Simulation summary

Compound  Case  Theory  Remark  O 1s binding energy (referenced to the vacuum level of the adsorbate-free surface, calibrated to one measured line) [eV]  O 1s binding energy shift relative to the substrate peak [eV]  Initial-state term of ΔE_B(O 1s) relative to the substrate line [eV]  ΔBE_final(O 1s) vs. substrate peak [eV]
aminated (001) surface of monoclinic HfO2 with 3.8 bridging NH2 and 3.8 bridging OH groups per nm²  surface O atom (bonded to H and 2 Hf; accepting an H bond from O; 0.3 Å below the adsorbate-free surface's top heavy atom) beside reacted Cl2 (split into Cl (on Hf) and Cl (on N)), surface coverage 0.95 nm⁻²  r2SCAN ΔSCF on r2SCAN+rVV10 geometries  its lab check passed, but had no case like this; the surface is metastable, as it has a lower form; other products may be lower  536.48  1.77  0.87  0.90